First-principles data

Crystal  Space group  System  Theory  Result
Ti5ZrN2(0001)  No. 156  -  the study of adsorption in HSE06+D4 (starting from r²SCAN's structures)  CO adsorption energy (HSE06+D4) -4.665 eV
ZrGeTe3(001)  No. 12  slab: large  the study of adsorption in HSE06+D4 (starting from r²SCAN+rVV10's structures)  CO adsorption energy (HSE06+D4) -0.10 eV
Ir(111)  -  -  the study of adsorption in HSE06+D4 (starting from r²SCAN's structures)  CO adsorption energy (HSE06+D4) -2.62 eV
CoS2C2N2(001)  No. 12  -  the study of adsorption in HSE06+D4 (starting from r²SCAN+rVV10's structures)  CO adsorption energy (HSE06+D4) -0.13 eV
chalcopyrite SnZnP2(100)  No. 122  -  the study of adsorption in HSE06+D4 (starting from r²SCAN's structures)  CO adsorption energy (HSE06+D4) -0.47 eV
Co2Te3O8(111)  No. 15  -  the study of adsorption in HSE06+D4 (starting from r²SCAN's structures)  CO adsorption energy (HSE06+D4) -0.68 eV; H2O adsorption energy (HSE06+D4) -0.92 eV; HSE06-D4 relative adsorption energy ΔΔE_ads(CO − H2O) 0.24 eV
Sn7Ti3O20(010)  No. 65  -  the study of adsorption in HSE06+D4 (starting from r²SCAN's structures)  CO adsorption energy (HSE06+D4) -0.61 eV
B19 MoRh  Pmma  (100) surface  the study of adsorption in HSE06+D4 (starting from r²SCAN's structures)  CO adsorption energy (HSE06+D4) -2.258 eV